{"compound": "Bi₂Sb₂SeTe₅", "space_group": "P2/m, monoclinic", "method": "r²SCAN+D3(BJ)", "remark": "doubtful", "absorption index k at 589 nm": 3.995}
{"compound": "Ni₅Pd₂CoFe", "space_group": "Cm, monoclinic", "method": "r²SCAN", "average distance d_avg from Co to the 12 nearest atoms [angstrom]": 2.542, "average distance d_avg from Fe to the 12 nearest atoms [angstrom]": 2.546}
{"compound": "ZrLi₂Na₂O₄", "space_group": "C2/m, monoclinic", "method": "MACE-MPA-0+D3(BJ) (machine-learned potential)", "arithmetic mean of the Voigt and Reuss shear moduli [GPa]": 39.32, "VRH-averaged elastic modulus E [GPa]": 99.32, "Poisson's ratio (Hill)": 0.263, "aggregate compressional wave velocity V_P [km s⁻¹]": 6.095, "S-wave velocity of the polycrystalline material [km s⁻¹]": 3.456, "Debye temperature derived from elastic moduli [K]": 499.0}
{"compound": "Nb₃ZrCN₃ (112̄0)", "space_group": "P3m1, trigonal", "system": "7.6 Å thick film", "method": "MS-B86bl", "calculated bandgap [eV]": 0.0}